O-site vacancy in amorphous quaternary In–W–Zn–O, In:W:Zn = 3:1:2 (averaged over sites, Fermi level at E$_C$, chemical potential from ½O$_2$) was studied in r²SCAN (remark: a learned potential made the glass; not checked against measurements; single trapped electrons weren't searched, and may be lower in hybrids; some of its traps are shallow in r2SCAN, and may ionise in a larger cell; at some sites another trap is over 1 eV lower), where its formation energy in charge state 0 equals 3.61 eV. Within rev-vdW-DF2, CH2OH adsorbed on Mo(110) precovered with 3.6 PF3 per nm² (1.12 nm² cell) (remark: this method missed its lab check on clean surfaces) is found to have a reaction energy to form it from the gases CH$_4$, H$_2$O and H$_2$ of 0.24 eV and a change in adsorbate binding energy from the clean surface (positive = weakened, negative = strengthened) of -0.23 eV.